DFT results

Ru (0001), bare, reaction Ti(NMe2)4 → Ti(NMe2)3* + NMe2* (Ti(NMe2)4 = tetrakis(dimethylamido)titanium) at a full inhibitor layer of acetylacetone (enol) (bound by Hacac → C5H7O2* + ½ H2; 2.5 per nm²), 1.57 nm² surface unit cell by optB88-vdW//r2SCAN+rVV10 (remark: not checked against measurements; from a constrained structure, not a true saddle; the inhibitors move aside, over an unknown barrier) → TS energy relative to separated reactants 1.28 eV, activation energy from the adsorbed state 2.40 eV, shift of the transition-state energy by the inhibitor, inhibited less uninhibited surface, each at its best site 3.56 eV